{"formula": "AgMg2AlTe4", "sg": "I-42m", "case": "interstitial Cu", "xc": "r2SCAN+rVV10, against HSE06's band edges", "defect's donor level, below the conduction-band bottom [eV]": 0.65, "defect's acceptor level, above the valence-band top [eV]": 2.03, "defect's deepest level, from the nearer band edge [eV]": 0.65}
{"formula": "Al₂SnO₅", "sg": "#63", "case": "nickel at the aluminum position", "xc": "r2SCAN, against HSE06's band edges", "defect's donor level, below the conduction-band bottom [eV]": 3.14, "defect's acceptor level, above the valence-band top [eV]": 2.62, "defect's deepest level, from the nearer band edge [eV]": 2.47}
{"formula": "monoclinic Y₂MoO₆", "case": "interstitial copper atom", "xc": "r2SCAN, against HSE06's band edges", "defect's donor level, below the conduction-band bottom [eV]": 0.74, "defect's acceptor level, above the valence-band top [eV]": 3.22, "defect's deepest level, from the nearer band edge [eV]": 1.65}
{"formula": "Mg₂SnGeP₄", "sg": "#82", "case": "bismuth at the germanium position", "xc": "r2SCAN, against HSE06's band edges", "defect's donor level, below the conduction-band bottom [eV]": 1.24, "defect's acceptor level, above the valence-band top [eV]": 1.60, "defect's deepest level, from the nearer band edge [eV]": 1.03}
{"formula": "Cu2CdSnSe2S2", "sg": "C2", "case": "interstitial Ge", "xc": "r2SCAN, against HSE06's band edges", "defect's donor level, below the conduction-band bottom [eV]": 0.26, "defect's deepest level, from the nearer band edge [eV]": 0.26}
{"formula": "YAl3N4", "sg": "Cm", "case": "Mn on Y's site", "xc": "r2SCAN, against HSE06's band edges", "defect's donor level, below the conduction-band bottom [eV]": 1.93, "defect's acceptor level, above the valence-band top [eV]": 2.44, "defect's deepest level, from the nearer band edge [eV]": 1.78}
{"formula": "Ca₂Ge₇O₁₆", "sg": "#117", "case": "antimony at the germanium position", "xc": "r2SCAN, against HSE06's band edges", "defect's donor level, below the conduction-band bottom [eV]": 1.33, "defect's acceptor level, above the valence-band top [eV]": 3.73, "defect's deepest level, from the nearer band edge [eV]": 1.33}
{"formula": "ordered In₀.₂₅Al₀.₇₅P", "sg": "#215", "case": "mercury at the aluminum position", "xc": "r2SCAN, against HSE06's band edges", "defect's donor level, below the conduction-band bottom [eV]": 2.13, "defect's acceptor level, above the valence-band top [eV]": 0.64, "defect's deepest level, from the nearer band edge [eV]": 0.64, "peak of the defect's emission [eV]": 1.66, "defect's classical barrier to capture [eV]": 6.29}
{"formula": "CdZnSi2P4", "sg": "I-4", "case": "interstitial Li", "xc": "a hydrogen-like model (on r2SCAN's band mass)", "remark": "a hydrogen-like estimate", "defect's donor level, below the conduction-band bottom [eV]": 0.04, "defect's deepest level, from the nearer band edge [eV]": 0.04}
{"formula": "Sc₂Se₃ (scandium sesquiselenide)", "sg": "#70", "case": "interstitial fluorine atom", "xc": "r2SCAN, against HSE06's band edges", "defect's donor level, below the conduction-band bottom [eV]": 0.97, "defect's acceptor level, above the valence-band top [eV]": 0.49, "defect's deepest level, from the nearer band edge [eV]": 0.49}
{"formula": "ordered Ga₁.₅Al₀.₅O₃", "sg": "#2", "case": "interstitial lithium atom", "xc": "a hydrogen-like model (on r2SCAN's band mass)", "remark": "a hydrogen-like estimate", "defect's donor level, below the conduction-band bottom [eV]": 0.04, "defect's deepest level, from the nearer band edge [eV]": 0.04}
{"formula": "Mg₂HgTe₃", "sg": "#9", "case": "interstitial potassium atom", "xc": "r2SCAN+rVV10, against HSE06's band edges", "defect's donor level, below the conduction-band bottom [eV]": 0.62, "defect's acceptor level, above the valence-band top [eV]": 1.48, "defect's deepest level, from the nearer band edge [eV]": 0.62}
{"formula": "SrAl₄O₇ (strontium dialuminate)", "sg": "#15", "case": "iron at the aluminum position", "xc": "r2SCAN, against HSE06's band edges", "defect's donor level, below the conduction-band bottom [eV]": 4.92, "defect's acceptor level, above the valence-band top [eV]": 3.93, "defect's deepest level, from the nearer band edge [eV]": 1.61}
{"formula": "Sr₄Ti₃O₁₀", "sg": "#139", "case": "interstitial hydrogen atom", "xc": "r2SCAN, against HSE06's band edges", "defect's donor level, below the conduction-band bottom [eV]": 0.20, "defect's deepest level, from the nearer band edge [eV]": 0.20, "defect's acceptor level, above the valence-band top [eV]": 3.16, "formation energy of interstitial H⁺ at the valence-band top [eV]": -1.44}
{"formula": "Be₂Si₂AsP₃", "sg": "#5", "case": "interstitial aluminum atom", "xc": "a hydrogen-like model (on r2SCAN's band mass)", "remark": "a hydrogen-like estimate", "defect's donor level, below the conduction-band bottom [eV]": 0.05}
{"formula": "Bi₂GeS₄", "sg": "#166", "case": "interstitial magnesium atom", "xc": "a hydrogen-like model (on r2SCAN+rVV10's band mass)", "remark": "a hydrogen-like estimate", "defect's donor level, below the conduction-band bottom [eV]": 0.00, "defect's deepest level, from the nearer band edge [eV]": 0.00}
{"formula": "wurtzite zinc monosulfide", "sg": "#186", "case": "interstitial cobalt atom", "xc": "r2SCAN, against HSE06's band edges", "defect's donor level, below the conduction-band bottom [eV]": 0.60, "defect's acceptor level, above the valence-band top [eV]": 3.41, "defect's deepest level, from the nearer band edge [eV]": 0.60}
{"formula": "Zn₃BeO₄", "sg": "#121", "case": "silver at the zinc position", "xc": "r2SCAN, against HSE06's band edges", "defect's donor level, below the conduction-band bottom [eV]": 2.60, "defect's acceptor level, above the valence-band top [eV]": 1.85, "defect's deepest level, from the nearer band edge [eV]": 1.54}
{"formula": "PrTeI", "sg": "Pmmn", "case": "interstitial C", "xc": "r2SCAN+rVV10, against HSE06's band edges", "remark": "4f levels left out", "defect's donor level, below the conduction-band bottom [eV]": 1.65}
{"formula": "ordered Zr₀.₇₅Ti₀.₂₅O₂", "sg": "#121", "case": "interstitial fluorine atom", "xc": "r2SCAN, against HSE06's band edges", "defect's donor level, below the conduction-band bottom [eV]": 3.29, "defect's acceptor level, above the valence-band top [eV]": 1.84, "defect's deepest level, from the nearer band edge [eV]": 1.84}
{"formula": "wurtzite gallium mononitride", "sg": "#186", "case": "manganese at the gallium position", "xc": "r2SCAN, against HSE06's band edges", "defect's donor level, below the conduction-band bottom [eV]": 1.84, "defect's acceptor level, above the valence-band top [eV]": 1.95, "defect's deepest level, from the nearer band edge [eV]": 1.36}
{"formula": "NbSe2Cl2", "sg": "P-1", "case": "Ge on Se's site", "xc": "r2SCAN+rVV10, against HSE06's band edges", "defect's donor level, below the conduction-band bottom [eV]": 1.68, "defect's acceptor level, above the valence-band top [eV]": 1.35, "defect's deepest level, from the nearer band edge [eV]": 0.53}
{"formula": "BiScO₃ (bismuth scandium oxide)", "sg": "#161", "case": "oxygen self-interstitial", "xc": "r2SCAN, against HSE06's band edges", "defect's donor level, below the conduction-band bottom [eV]": 3.39, "defect's acceptor level, above the valence-band top [eV]": 1.65, "defect's deepest level, from the nearer band edge [eV]": 1.65}
{"formula": "3C-SiC", "sg": "F-43m", "case": "Ir on Si's site", "xc": "r2SCAN, against HSE06's band edges", "defect's donor level, below the conduction-band bottom [eV]": 0.22, "defect's deepest level, from the nearer band edge [eV]": 0.22}
{"formula": "orthorhombic yttrium molybdate", "sg": "#60", "case": "copper at the yttrium position", "xc": "r2SCAN, against HSE06's band edges", "defect's donor level, below the conduction-band bottom [eV]": 4.74, "defect's acceptor level, above the valence-band top [eV]": 2.27, "defect's deepest level, from the nearer band edge [eV]": 2.27}
{"formula": "BaSn₃O₄", "sg": "#190", "case": "interstitial nickel atom", "xc": "r2SCAN, against HSE06's band edges", "defect's donor level, below the conduction-band bottom [eV]": 1.51, "defect's deepest level, from the nearer band edge [eV]": 1.05, "defect's acceptor level, above the valence-band top [eV]": 2.05}
{"formula": "BaSr₂O₃", "sg": "#164", "case": "chlorine at the oxygen position", "xc": "a hydrogen-like model (on r2SCAN's band mass)", "remark": "a hydrogen-like estimate", "defect's donor level, below the conduction-band bottom [eV]": 0.01, "defect's deepest level, from the nearer band edge [eV]": 0.01}
{"formula": "α-cristobalite silicon(IV) oxide", "case": "interstitial sodium atom", "xc": "r2SCAN, against HSE06's band edges", "defect's donor level, below the conduction-band bottom [eV]": 1.58, "defect's deepest level, from the nearer band edge [eV]": 1.58}
{"formula": "SrCaMgP₂", "sg": "#36", "case": "interstitial lithium atom", "xc": "a hydrogen-like model (on r2SCAN+rVV10's band mass)", "remark": "a hydrogen-like estimate", "defect's donor level, below the conduction-band bottom [eV]": 0.02, "defect's deepest level, from the nearer band edge [eV]": 0.02}
{"formula": "BeZnGe₂As₄", "sg": "#121", "case": "interstitial gallium atom", "xc": "a hydrogen-like model (on r2SCAN's band mass)", "remark": "a hydrogen-like estimate", "defect's donor level, below the conduction-band bottom [eV]": 0.01, "defect's deepest level, from the nearer band edge [eV]": 0.01}
{"formula": "LiNbO3-type lithium metatantalate", "case": "ruthenium at the tantalum position", "xc": "r2SCAN, against HSE06's band edges", "defect's donor level, below the conduction-band bottom [eV]": 3.80, "defect's acceptor level, above the valence-band top [eV]": 3.11, "defect's deepest level, from the nearer band edge [eV]": 2.27}
{"formula": "As4S4", "sg": "C2/c", "case": "interstitial Na", "xc": "r2SCAN+rVV10, against HSE06's band edges", "defect's donor level, below the conduction-band bottom [eV]": 0.85, "defect's acceptor level, above the valence-band top [eV]": 1.51, "defect's deepest level, from the nearer band edge [eV]": 0.85}